Computed values

* C (Fd-3m), Mg on C's site, neutral, 2 unpaired electrons: HSE06 (remark: rough, as its spin state depends on the k-points) distance between Mg and its nearest C neighbour 1.82 Å, magnesium–carbon separation for the 2nd through 4th closest neighboring carbon atoms 1.85 Å